Computed values

Ti4N3 (space group I4/mmm, No. 139) / HSE / formation energy: -1.66 eV atom⁻¹
ordered Rh5Si0.5Ge2.5 (space group Pm, No. 6) / MACE-MPA-0 (machine-learned potential) / formation energy: -0.53 eV atom⁻¹
MgTiAu4 (space group Cmmm) / WC (remark: doubtful: it includes the strain energy of another functional's geometry) / formation energy: -0.51 eV atom⁻¹
Ni2AuCu (space group P4mm, No. 99) / GGA-PBEsol / formation energy: 0.07 eV atom⁻¹
Ti6CuSe2 (space group P-62m, No. 189) / HSE / formation energy: -0.62 eV atom⁻¹
Zr4C2NO (space group Cmmm, No. 65) / HSE / formation energy: -1.69 eV atom⁻¹
TaRu (space group Cmmm) / HSE (remark: doubtful: it includes the strain energy of another functional's geometry) / formation energy: -0.50 eV atom⁻¹
ordered InTe0.5Se0.5 (space group P-3m1, No. 164) / rMS-RPBEl (remark: doubtful: it includes the strain energy of another functional's geometry) / formation energy: -0.38 eV atom⁻¹
Ir3PtB8 (space group Fmm2, No. 42) / GGA-PBEsol / formation energy: -0.05 eV atom⁻¹
Cd3Zn2SeTe4 (space group R3m, No. 160) / HSE / formation energy: -0.62 eV atom⁻¹
Cr2Se2ClI (space group Pmm2, No. 25) / MS-B86bl (remark: doubtful: it includes the strain energy of another functional's geometry) / formation energy: -0.70 eV atom⁻¹
Ti2Ru6C (space group Fm-3m) / r²SCAN / formation energy: -0.32 eV atom⁻¹
Ti4FeNi (space group P4/mmm, No. 123) / r²SCAN / formation energy: -0.19 eV atom⁻¹
BaPd2Au (space group R-3m) / PET-OMat-S (machine-learned potential) / formation energy: -0.53 eV atom⁻¹
Ag2SbS3 (space group Imm2, No. 44) / r2SCAN+SOC / formation energy: -0.18 eV atom⁻¹
ZrNiIr (space group Imma) / GGA-PBEsol / formation energy: -0.66 eV atom⁻¹
ordered Mg0.4Zn0.6S (space group I-4m2, No. 119) / SevenNet-0 (machine-learned potential) / formation energy: -1.04 eV atom⁻¹
palladium monoselenide (space group P42/m, No. 84) / r²SCAN / formation energy: -0.40 eV atom⁻¹
L10 CoNi / SevenNet-l3i5 (machine-learned potential) / formation energy: -0.02 eV atom⁻¹
ZrTa2WC4 (space group C2/m, No. 12) / BEEF-vdW / formation energy: -0.51 eV atom⁻¹
cadmium metavanadate (space group Amm2, No. 38) / SCAN (remark: doubtful: it includes the strain energy of another functional's geometry) / formation energy: -2.23 eV atom⁻¹
Ca2Ni2Ga3 (space group C2/m, No. 12) / r²SCAN / formation energy: -0.50 eV atom⁻¹
LaFAt2 (space group R3m, No. 160) / r2SCAN+D3(BJ) / formation energy: -2.74 eV atom⁻¹
Nb5Ru6Pt (space group Immm, No. 71) / r²SCAN / formation energy: -0.32 eV atom⁻¹